| compound | symmetry | system | functional | remark | result |
|---|---|---|---|---|---|
| 2H-WSe2 | - | selenium divacancy (V_Se–V_Se), 2H polytype, at the measured lattice, charge 0, atom: W with 4 Se at 2.53 to 2.54 Å and 2 W at 2.80 Å, 2.3 Å from the defect | r²SCAN ΔSCF | such values missed their lab check, which had only other elements | binding-energy shift of the W 4f photoemission peak from its position in the defect-free material -0.01 eV; W 4f BE shift due to initial-state effects, relative to the perfect lattice 0.01 eV; core-hole screening component of the tungsten 4f XPS chemical shift vs. the defect-free crystal -0.02 eV |
| 2H-WS2 | P63/mmc | N on S's site next to interstitial H, 2H polytype, at the measured lattice, charge 0, atom: W with 1 N at 2.10 Å and 5 S at 2.40 to 2.41 Å, 2.1 Å from the defect | HSE06 ΔSCF on r²SCAN geometries | such values missed their lab check, which had only other elements | binding-energy shift of the W 4f photoemission peak from its position in the defect-free material 0.07 eV |